First-principles data

## Co8Cr (space group #139)
r²SCAN results
density: 8.859 g/cm³
mean distance to the nearest neighbour: 2.472 Å
lattice constant a: 7.479 Å
lattice constant c: 3.509 Å
mean distance from Co to its 12 nearest neighbours: 2.488 Å

## Cd2HgMg2SeTe4 (space group #5)
r²SCAN results
density: 5.329 g/cm³
mean distance to the nearest neighbour: 2.715 Å
lattice constant a: 14.34 Å
lattice constant b: 6.426 Å
lattice constant c: 10.14 Å
β of the conventional cell: 134.8 °

## K2MnI2Cl4 (space group I4/mmm)
r²SCAN results
density: 3.188 g/cm³
mean distance to the nearest neighbour: 2.680 Å
lattice constant a: 7.331 Å
lattice constant c: 10.25 Å
mean distance from Cl to its nearest neighbour: 2.273 Å
mean distance from I to its nearest neighbour: 2.719 Å

## Cu3O4Zn (space group #221)
PBEsol results
density: 7.159 g/cm³
mean distance to the nearest neighbour: 2.101 Å
lattice constant a: 4.203 Å
mean distance from Zn to its 6 nearest neighbours: 2.101 Å
mean distance from Cu to its 6 nearest neighbours: 2.101 Å

## MgPb3Se5Sn (space group #8)
HSE06 results
density: 7.047 g/cm³
mean distance to the nearest neighbour: 2.866 Å
lattice constant a: 14.17 Å
lattice constant b: 4.242 Å
lattice constant c: 10.45 Å
β of the conventional cell: 119.5 °

## B6Nb2W (space group #166)
r²SCAN results
density: 8.833 g/cm³
mean distance to the nearest neighbour: 1.962 Å
lattice constant a: 5.319 Å
lattice constant c: 10.00 Å
mean distance from Nb to its 12 nearest neighbours: 2.437 Å
mean distance from W to its 12 nearest neighbours: 2.428 Å

## Al2GaN3 (space group #71)
r²SCAN results
density: 5.315 g/cm³
mean distance to the nearest neighbour: 2.025 Å
mean distance from N to its 6 nearest neighbours: 2.051 Å

## Ag6CsNa4P4Rb (space group #10)
r²SCAN results
density: 4.635 g/cm³
mean distance to the nearest neighbour: 2.748 Å
lattice constant a: 7.511 Å
lattice constant b: 5.775 Å
lattice constant c: 9.461 Å
β of the conventional cell: 109.3 °

## Ag4Ba2S5SeSn2Te2 (space group #1)
PBEsol results
density: 5.569 g/cm³
mean distance to the nearest neighbour: 2.572 Å
lattice constant a: 7.045 Å
lattice constant b: 7.367 Å
lattice constant c: 8.289 Å
mean distance from Se to its 2 nearest neighbours: 2.534 Å

## Ge5O16Pb7 (space group #6)
r²SCAN results
density: 7.204 g/cm³
mean distance to the nearest neighbour: 2.033 Å
lattice constant a: 8.505 Å
lattice constant b: 6.453 Å
lattice constant c: 8.692 Å
β of the conventional cell: 90.15 °

## AgGa2Pd6 (space group #69)
r²SCAN results
density: 10.94 g/cm³
mean distance to the nearest neighbour: 2.611 Å
lattice constant a: 4.222 Å
lattice constant b: 10.10 Å
lattice constant c: 12.62 Å
mean distance from Ga to its 12 nearest neighbours: 2.749 Å

## Na5HCl3F (space group Cm)
r²SCAN results
density: 2.158 g/cm³
mean distance to the nearest neighbour: 2.486 Å
lattice constant a: 12.44 Å
lattice constant b: 3.696 Å
lattice constant c: 9.187 Å
β of the conventional cell: 118.4 °

## ClI3O8Rb4 (space group #44)
HSE06 results
density: 4.154 g/cm³
mean distance to the nearest neighbour: 2.082 Å
lattice constant a: 6.556 Å
lattice constant b: 16.32 Å
lattice constant c: 6.619 Å
mean distance from Cl to its 2 nearest neighbours: 1.555 Å

## C4Nb3ScY (space group #8)
r²SCAN results
density: 6.258 g/cm³
mean distance to the nearest neighbour: 2.192 Å
lattice constant a: 10.66 Å
lattice constant b: 3.209 Å
lattice constant c: 8.092 Å
β of the conventional cell: 118.0 °

## Au3Cu6Zn2 (space group #12)
r²SCAN results
density: 12.29 g/cm³
mean distance to the nearest neighbour: 2.639 Å
lattice constant a: 8.493 Å
lattice constant b: 3.727 Å
lattice constant c: 9.749 Å
β of the conventional cell: 105.1 °

## B8CdMg3 (space group #191)
r²SCAN results
density: 3.790 g/cm³
mean distance to the nearest neighbour: 2.024 Å
lattice constant a: 6.182 Å
lattice constant c: 3.598 Å
mean distance from Mg to its 12 nearest neighbours: 2.531 Å
mean distance from Cd to its 12 nearest neighbours: 2.545 Å

## Cu2Pd10ReTi3 (space group #47)
PBEsol results
density: 11.10 g/cm³
mean distance to the nearest neighbour: 2.702 Å
lattice constant a: 5.475 Å
lattice constant b: 5.503 Å
lattice constant c: 7.553 Å
mean distance from Ti to its 12 nearest neighbours: 2.718 Å

## In4S3Te (space group #6)
PBEsol results
density: 5.616 g/cm³
mean distance to the nearest neighbour: 2.574 Å
lattice constant a: 4.549 Å
lattice constant b: 4.062 Å
lattice constant c: 10.93 Å
β of the conventional cell: 90.82 °

## Pd3PtSi8 (space group #12)
r²SCAN results
density: 6.442 g/cm³
mean distance to the nearest neighbour: 2.396 Å
lattice constant a: 11.44 Å
lattice constant b: 5.564 Å
lattice constant c: 8.277 Å
β of the conventional cell: 133.7 °

## Sc8SeTe11 (space group #5)
HSE06 results
density: 5.166 g/cm³
mean distance to the nearest neighbour: 2.854 Å
lattice constant a: 11.55 Å
lattice constant b: 8.306 Å
lattice constant c: 13.63 Å
β of the conventional cell: 115.0 °

## CrN2Ta2W (space group #99)
r²SCAN results
density: 14.80 g/cm³
mean distance to the nearest neighbour: 2.142 Å
mean distance from Cr to its nearest neighbour: 2.058 Å
mean distance from W to its nearest neighbour: 2.208 Å

## CuFeS2 (space group I-42d)
r²SCAN results
remark: not the ground state; doubtful
density: 4.686 g/cm³
mean distance to the nearest neighbour: 2.160 Å
lattice constant a: 5.096 Å
lattice constant c: 10.02 Å
mean distance from Fe to its 4 nearest neighbours: 2.125 Å
measured: density 4.2 g/cm³ (tetragonal, 298 K), a = 5.281, c = 10.401 Å (chalcopyrite)

## S2Se3TeZr3 (space group #1)
r2SCAN+D3(BJ) results
density: 5.030 g/cm³
mean distance to the nearest neighbour: 2.638 Å
lattice constant a: 6.545 Å
lattice constant b: 6.547 Å
lattice constant c: 7.245 Å
mean distance from Se to its 3 nearest neighbours: 2.694 Å

## Fe2CoRu5Ga8 (space group I4/mmm)
r²SCAN results
remark: doubtful
density: 9.741 g/cm³
mean distance to the nearest neighbour: 2.554 Å
lattice constant a: 4.278 Å
lattice constant c: 22.98 Å
mean distance from Co to its 8 nearest neighbours: 2.577 Å
mean distance from Ru to its 8 nearest neighbours: 2.582 Å